Q: What does LAK on r2SCAN geometries give for GaN:Si (P6_3mc, N_Si = 9.2×10²⁰ cm⁻³, substitutional on 2.08% of the N sublattice) (periodic dopants in charge state q = 0, undoped lattice parameters from r2SCAN, w/o SOC) (remark: not checked against measurements)?
A: The shift of the conduction band edge on doping (aligned at the host's cores) is 0.102 eV, the spectral weight kept by the conduction band edge is 94 %, the share of the conduction band edge on Si is 0.7 % and the spin splitting of the conduction band edge (minority minus majority) is 0.013 eV.

Task: estimate the r2SCAN meta-GGA result for 3C-SiC (F-43m) with Al on 3.12% of the C sites (1.5×10²¹ cm⁻³) (periodic array of neutral dopants, at the undoped r2SCAN lattice, no spin-orbit coupling) (remark: not checked against measurements).
Answer: shift of the conduction band edge on doping (aligned at the host's cores) 0.034 eV, spectral weight kept by the conduction band edge 95 %, share of the conduction band edge on Al 2.7 % and spin splitting of the conduction band edge (minority minus majority) 0.024 eV

Q: What does r2SCAN meta-GGA give for InGaZnO4 (R3m) containing 3.1×10²¹ cm⁻³ of Ti_Zn defects (25% of Zn sites) (Ga/Zn layer-ordered crystal, periodic neutral dopants, pristine r2SCAN cell, no SOC) (remark: not checked against measurements; dopant states pin the Fermi level, so the carrier count is an estimate)?
A: The shift of the conduction band edge on doping (aligned at the host's cores) is 0.013 eV, the spectral weight kept by the conduction band edge is 97 %, the share of the conduction band edge on Ti is 1.1 % and the spin splitting of the conduction band edge (minority minus majority) is 0.023 eV.

Q: What does TASK on r2SCAN geometries give for N-doped 4H-SiC (P6₃mc, 3.0×10²¹ cm⁻³, 6.25% of Si sites substituted) (periodically repeated neutral dopants, k site coordinated by 4 C, r2SCAN lattice constants of the pristine host, site symmetry m, no SOC) (remark: not checked against measurements; another form is close in energy, and other methods may prefer it)?
A: The shift of the conduction band edge on doping (aligned at the host's cores) is 0.170 eV, the spectral weight kept by the conduction band edge is 89 %, the share of the conduction band edge on N is 2.2 % and the spin splitting of the conduction band edge (minority minus majority) is 0.032 eV.

Task: estimate the TASK on r2SCAN geometries result for beta-Ga2O3 (C2/m) containing 1.6×10²¹ sulfur atoms per cubic centimeter in place of 2.78% of its oxygen atoms (periodic array of neutral dopants, site beside 3 Ga (1 of them tetrahedral), at the undoped r2SCAN lattice, no spin-orbit coupling) (remark: not checked against measurements).
Answer: shift of the conduction band edge on doping (aligned at the host's cores) 0.130 eV, spectral weight kept by the conduction band edge 97 % and share of the conduction band edge on S 1.5 %

Q: What does r2SCAN meta-GGA give for GaN (P63mc) with Cd on 1.39% of the Ga sites (6.1×10²⁰ cm⁻³) (periodic array of neutral dopants, at the undoped r2SCAN lattice, no spin-orbit coupling) (remark: not checked against measurements; its carriers are neither clearly free nor bound)?
A: The shift of the conduction band edge on doping (aligned at the host's cores) is 0.022 eV, the spectral weight kept by the conduction band edge is 100 %, the share of the conduction band edge on Cd is 0.7 % and the spin splitting of the conduction band edge (minority minus majority) is 0.006 eV.

Q: What does HSE06 on r2SCAN geometries give for 4H-SiC (P63mc) with Ge on 2.78% of the C sites (1.3×10²¹ cm⁻³) (periodic array of neutral dopants, site beside 4 Si (quasi-cubic), at the undoped r2SCAN lattice, site symmetry 3m, no spin-orbit coupling) (remark: not checked against measurements; another form is close in energy, and other methods may prefer it)?
A: The shift of the conduction band edge on doping (aligned at the host's cores) is 0.012 eV, the spectral weight kept by the conduction band edge is 97 % and the share of the conduction band edge on Ge is 1.7 %.

Q: What does LAK on r2SCAN geometries give for 3C-SiC (F-43m) with N on 3.12% of the Si sites (1.5×10²¹ cm⁻³) (periodic array of neutral dopants, at the undoped r2SCAN lattice, site symmetry 3m, no spin-orbit coupling) (remark: not checked against measurements)?
A: The shift of the conduction band edge on doping (aligned at the host's cores) is 0.111 eV, the spectral weight kept by the conduction band edge is 86 %, the share of the conduction band edge on N is 2.4 % and the spin splitting of the conduction band edge (minority minus majority) is -0.042 eV.

Q: What does HSE06 on r2SCAN geometries give for a 3C-SiC crystal (F-43m) with 1.8×10²¹ germanium atoms per cubic centimeter incorporated on 3.7% of its carbon sites (periodic dopants in charge state q = 0, undoped lattice parameters from r2SCAN, w/o SOC) (remark: not checked against measurements)?
A: The shift of the conduction band edge on doping (aligned at the host's cores) is -0.032 eV, the spectral weight kept by the conduction band edge is 97 % and the share of the conduction band edge on Ge is 3.4 %.

Task: estimate the TASK on r2SCAN+rVV10 geometries result for 2H-MoTe2 (P63/mmc) with P on 6.25% of the Te sites (1.6×10²¹ cm⁻³) (bulk layered crystal, periodic array of neutral dopants, at the undoped r2SCAN+rVV10 lattice, no spin-orbit coupling) (remark: not checked against measurements; its carriers are neither clearly free nor bound).
Answer: shift of the conduction band edge on doping (aligned at the host's cores) 0.090 eV, spectral weight kept by the conduction band edge 90 % and share of the conduction band edge on P 0.5 %

Task: estimate the r2SCAN meta-GGA result for 4H-SiC (P63mc) with Bi on 2.08% of the C sites (1.0×10²¹ cm⁻³) (periodic array of neutral dopants, site beside 4 Si (hexagonal), at the undoped r2SCAN lattice, site symmetry 3m, no spin-orbit coupling) (remark: not checked against measurements; another form is close in energy, and other methods may prefer it).
Answer: shift of the conduction band edge on doping (aligned at the host's cores) -0.100 eV, spectral weight kept by the conduction band edge 95 % and share of the conduction band edge on Bi 2.7 %

Q: What does TASK on r2SCAN geometries give for GaN:Ge (P6_3mc, N_Ge = 9.2×10²⁰ cm⁻³, substitutional on 2.08% of the N sublattice) (periodic dopants in charge state q = 0, undoped lattice parameters from r2SCAN, w/o SOC) (remark: not checked against measurements)?
A: The shift of the conduction band edge on doping (aligned at the host's cores) is 0.085 eV, the spectral weight kept by the conduction band edge is 95 %, the share of the conduction band edge on Ge is 0.8 % and the spin splitting of the conduction band edge (minority minus majority) is 0.012 eV.

Q: What does TASK on r2SCAN geometries give for a 3C-SiC crystal (F-43m) with 1.8×10²¹ gallium atoms per cubic centimeter incorporated on 3.7% of its carbon sites (periodic dopants in charge state q = 0, undoped lattice parameters from r2SCAN, w/o SOC) (remark: not checked against measurements)?
A: The shift of the conduction band edge on doping (aligned at the host's cores) is 0.038 eV, the spectral weight kept by the conduction band edge is 95 %, the share of the conduction band edge on Ga is 4.3 % and the spin splitting of the conduction band edge (minority minus majority) is 0.019 eV.

Task: estimate the LAK on r2SCAN geometries result for InGaZnO4 (R3m) containing 3.1×10²¹ cm⁻³ of Si_Zn defects (25% of Zn sites) (Ga/Zn layer-ordered crystal, periodic neutral dopants, pristine r2SCAN cell, no SOC) (remark: not checked against measurements).
Answer: shift of the conduction band edge on doping (aligned at the host's cores) -0.239 eV, spectral weight kept by the conduction band edge 95 % and share of the conduction band edge on Si 1.6 %

Q: What does r2SCAN on r2SCAN+rVV10 geometries give for 2H-WS2 (P63/mmc) with N on 6.25% of the S sites (2.3×10²¹ cm⁻³) (bulk layered crystal, periodic array of neutral dopants, at the undoped r2SCAN+rVV10 lattice, no spin-orbit coupling) (remark: not checked against measurements; its carriers are neither clearly free nor bound)?
A: The shift of the conduction band edge on doping (aligned at the host's cores) is 0.149 eV, the spectral weight kept by the conduction band edge is 87 % and the share of the conduction band edge on N is 0.7 %.

Q: What does LAK on r2SCAN geometries give for a 3C-SiC crystal (F-43m) with 1.5×10²¹ tin atoms per cubic centimeter incorporated on 3.12% of its carbon sites (periodic dopants in charge state q = 0, undoped lattice parameters from r2SCAN, w/o SOC) (remark: not checked against measurements)?
A: The shift of the conduction band edge on doping (aligned at the host's cores) is -0.057 eV, the spectral weight kept by the conduction band edge is 95 % and the share of the conduction band edge on Sn is 3.8 %.

Task: estimate the HSE06 on r2SCAN geometries result for InGaZnO4 (R3m) containing 3.1×10²¹ cm⁻³ of Ge_Zn defects (25% of Zn sites) (Ga/Zn layer-ordered crystal, periodic neutral dopants, pristine r2SCAN cell, no SOC) (remark: not checked against measurements).
Answer: shift of the conduction band edge on doping (aligned at the host's cores) -0.829 eV, spectral weight kept by the conduction band edge 92 % and share of the conduction band edge on Ge 5.7 %

Q: What does r2SCAN meta-GGA give for Bi-substituted 3C-SiC (F-43m, 1.56% of the C sublattice, dopant concentration 7.6×10²⁰ cm⁻³) (periodic dopants in charge state q = 0, undoped lattice parameters from r2SCAN, w/o SOC) (remark: not checked against measurements)?
A: The shift of the conduction band edge on doping (aligned at the host's cores) is -0.084 eV, the spectral weight kept by the conduction band edge is 97 % and the share of the conduction band edge on Bi is 2.0 %.

Task: estimate the r2SCAN meta-GGA result for Al-doped 4H-SiC (P6₃mc, 1.0×10²¹ cm⁻³, 2.08% of C sites substituted) (periodically repeated neutral dopants, h site coordinated by 4 Si, r2SCAN lattice constants of the pristine host, site symmetry 3m, no SOC) (remark: not checked against measurements; another form is close in energy, and other methods may prefer it).
Answer: shift of the conduction band edge on doping (aligned at the host's cores) -0.006 eV, spectral weight kept by the conduction band edge 95 %, share of the conduction band edge on Al 2.0 % and spin splitting of the conduction band edge (minority minus majority) 0.015 eV

Q: What does TASK on r2SCAN geometries give for bulk GaN (P63mc) in which germanium occupies 6.25% of the nitrogen positions (impurity density 2.7×10²¹ cm⁻³) (periodic dopants in charge state q = 0, undoped lattice parameters from r2SCAN, w/o SOC) (remark: not checked against measurements)?
A: The shift of the conduction band edge on doping (aligned at the host's cores) is 0.031 eV, the spectral weight kept by the conduction band edge is 81 %, the share of the conduction band edge on Ge is 0.9 % and the spin splitting of the conduction band edge (minority minus majority) is 0.017 eV.

Q: What does HSE06 on r2SCAN geometries give for bulk GaN (P63mc) in which tellurium occupies 2.78% of the nitrogen positions (impurity density 1.2×10²¹ cm⁻³) (periodic dopants in charge state q = 0, undoped lattice parameters from r2SCAN, w/o SOC) (remark: not checked against measurements)?
A: The shift of the conduction band edge on doping (aligned at the host's cores) is -0.154 eV, the spectral weight kept by the conduction band edge is 92 % and the share of the conduction band edge on Te is 0.7 %.

Task: estimate the TASK on r2SCAN geometries result for 3C-SiC (F-43m) with Sb on 3.7% of the C sites (1.8×10²¹ cm⁻³) (periodic array of neutral dopants, at the undoped r2SCAN lattice, no spin-orbit coupling) (remark: not checked against measurements).
Answer: shift of the conduction band edge on doping (aligned at the host's cores) -0.238 eV, spectral weight kept by the conduction band edge 93 % and share of the conduction band edge on Sb 5.4 %

Task: estimate the HSE06 on r2SCAN+rVV10 geometries result for hexagonal MoSe2 (2H, P63/mmc) with 12.5% V occupancy of the Mo site (2.0×10²¹ V atoms/cm³) (layered bulk, periodic dopants (q = 0), undoped r2SCAN+rVV10 cell, w/o SOC) (remark: not checked against measurements; its carriers are neither clearly free nor bound).
Answer: shift of the conduction band edge on doping (aligned at the host's cores) 0.068 eV, spectral weight kept by the conduction band edge 94 %, share of the conduction band edge on V 9.5 % and spin splitting of the conduction band edge (minority minus majority) 0.148 eV

Task: estimate the LAK on r2SCAN geometries result for InGaZnO4 (R3m) containing 3.1×10²¹ cm⁻³ of Hf_Zn defects (25% of Zn sites) (Ga/Zn layer-ordered crystal, periodic neutral dopants, pristine r2SCAN cell, no SOC) (remark: not checked against measurements).
Answer: shift of the conduction band edge on doping (aligned at the host's cores) -0.125 eV, spectral weight kept by the conduction band edge 98 % and share of the conduction band edge on Hf 2.1 %